First-principles data

| Compound | Case | Theory | Remark | Result |
|---|---|---|---|---|
| H-terminated Si(001)-(2×1) with nonrebonded SB steps | reaction H* + H* → H2(g) (recombinative desorption) at two neighbouring atoms of a step's edge (Si-H and Si-H), surface supercell of 4.73 nm² | transition-state theory on rev-vdW-DF2//r²SCAN+rVV10 | r2SCAN+rVV10 missed its lab check on barriers; a spin crossing wasn't calculated | log10 k (k in s⁻¹) at 400 °C -2.2; log10 k (k in s⁻¹) at 600 °C 1.5; log10 k (k in s⁻¹) at 800 °C 3.8; log10 k (k in s⁻¹) at 1000 °C 5.5 |
| Si(001)-2×1 with H background coverage around the reaction site and one P surface atom at the nearest like site not bonded to that site | reaction SiHCl3(g) → SiHCl2* + Cl* (dissociative adsorption) at the two atoms of one dimer (bare Si and bare Si), bare P (no H), cell area 2.36 nm² | transition-state theory on r²SCAN+rVV10 | this method missed its lab check on barriers | log10(k/s⁻¹) from the adsorbed state at 800 °C 11.0; log10(k/s⁻¹) from the adsorbed state at 1000 °C 11.1 |